Ru$_2$Ta$_3$ in P4/mmm
functional: r2SCAN
unscreened Drude plasma frequency ħω_p: 4.17 eV
opaque-surface solar absorptance α$_{sol}$: 40 %
luminous transmittance of a 10 nm thick film: 21 %
average interband ε₂ between 800 and 2500 nm: 47

CrCsH$_2$F$_6$ in C2/c
functional: r2SCAN+U+rVV10
electron effective mass: 20.00 m₀

SnTl$_2$O$_3$ in Pnma
functional: r2SCAN shifted to the HSE06 gap
static index of refraction (electronic only): 2.53
optical dielectric constant: 6.42
index of refraction n for 589 nm light: 3.00
static electronic birefringence: 0.307
refractive-index anisotropy at 589 nm: 0.926
direct absorption onset at α = 1 μm⁻¹: 2.16 eV

IrN2Cl4 in P-1
functional: HSE06
computed band gap E$_g$: 1.06 eV

PuBaK$_2$F$_8$ in I$\bar{4}$m2
functional: r2SCAN+U
K 3p electron count per atom (filled states): 6.0
normalized first moment of the occupied K 3p projected density of states about the VBM: -10.27 eV
Ba 5p electron count per atom (filled states): 5.9
normalized first moment of the occupied Ba 5p projected density of states about the VBM: -9.49 eV
Pu 6d electron count per atom (filled states): 1.1
normalized first moment of the occupied Pu 6d projected density of states about the VBM: -3.31 eV

CeCsS$_2$ in P6$_3$/mmc
functional: r2SCAN+rVV10
magnetization M: 0.25 Bohr magnetons per atom

Ga$_2$Cu$_2$MgSr in P$\bar{3}$m1
functional: r2SCAN
E$_f$: -0.33 eV per atom

RhBa$_2$O$_3$F in P4/nmm
functional: r2SCAN
bulk modulus −V(∂P/∂V): 93.5 GPa

NiPuC$_2$ in Amm2
functional: r2SCAN
E$_f$: -0.23 eV per atom

AlGaTa$_4$B$_2$ in P$\bar{6}$m2
functional: r2SCAN
λ$_{dip}$ (reflectance): 440 nm
reflectance at the dip: 41 %

C$_8$H$_{10}$Br$_2$ in C2/c
functional: r2SCAN+rVV10
electron effective mass: 2.40 m₀

NbTi$_2$Si in Cmcm
functional: r2SCAN
imaginary part of the dielectric constant due to interband transitions at 3 eV: 17
imaginary part of the dielectric constant due to interband transitions at 5 eV: 8.3

Li$_3$NiCO$_7$P in P2$_1$/m
functional: HSE06
largest magnitude of the magnetisation integrated over one Ni-centred atomic sphere: 1.72 Bohr magnetons

Mg2Fe3Ge4 in Fmmm
functional: r2SCAN
unscreened plasma frequency: 2.42 eV
Fermi velocity v$_F$ (rms): 2.69 ×10⁵ m/s
ρ$_0$ × λ: 26.4 ×10⁻¹⁶ Ω m²
minimum unscreened plasma frequency: 1.47 eV
maximum plasma energy ħω_p: 3.01 eV
product of resistivity and electron mean free path along the most favourable axis: 18.9 ×10⁻¹⁶ Ω m²

Fr2NaBiBr6 in Fm-3m
functional: r2SCAN+rVV10
cell volume per atom: 36.8 A^3/atom

MnBi$_6$Se$_{10}$ in R$\bar{3}$m
functional: r2SCAN+rVV10
electron DOS effective mass: 0.22 m₀
N$_c$ at 300 K: 2.6e+18 per cm³
energy separation to the next conduction band of the same spin: 0.08 eV
energy separation to the opposite-spin conduction band minimum: 0.01 eV
hole mass: 0.85 m₀
valence band DOS mass: 0.74 m₀